{"compound": "the reaction MoO2(acac)2* → MoO(acac)2* + O* on Mo(110) precovered with 9.1 CO per nm²", "system": "1.75 nm² cell, acac: acetylacetonate", "method": "harmonic transition-state theory on RPBE//rev-vdW-DF2", "remark": "the barrier may be too high, as the path starts above the reactants' lowest state; may be too fast, as any rise to the separated fragments isn't counted", "common logarithm of the reaction probability per surface collision from the gas phase at 300 °C, layer blocking not included": -25.8}
{"compound": "CH3CH2OH(ad) → CH3CH2O(ad) + H(ad) on Cp/Rh(111) (Cp precoverage 1.9 × 10¹⁴ cm⁻²)", "system": "lateral cell area: 1.57 nm²", "method": "harmonic transition-state theory on rev-vdW-DF2", "remark": "this method missed its lab check on clean surfaces' barriers; any barrier to entering the layer is left out", "common logarithm of the reaction probability per surface collision from the gas phase at 300 °C, layer blocking not included": -2.7}
{"compound": "conversion of adsorbed NH3 to adsorbed NH2 plus adsorbed hydrogen on Ru(10-15) covered beforehand by 0.6 p-cymene per nm²", "system": "1.69 nm² cell, cymene: p-cymene", "method": "harmonic transition-state theory on RPBE//rev-vdW-DF2", "remark": "the barrier may be too high, as the path starts above the reactants' lowest state; the search may have missed a lower arrangement of the layer; any barrier to entering the layer is left out", "common logarithm of the reaction probability per surface collision from the gas phase at 300 °C, layer blocking not included": -4.3}
{"compound": "the reaction HCOOH* → CHOH* + O* on Ir(111) precovered with 1.9 (EtCp) per nm²", "system": "1.61 nm² cell", "method": "harmonic transition-state theory on r²SCAN+rVV10//rev-vdW-DF2", "remark": "the same calculation in rev-vdW-DF2 missed its lab check on clean surfaces' barriers; any barrier to entering the layer is left out", "common logarithm of the reaction probability per surface collision from the gas phase at 300 °C, layer blocking not included": -4.6}